Crystal, Symmetry, Method, Atomic volume [Å3/atom]
Li4CaSb2, R-3m, r2SCAN, 21.9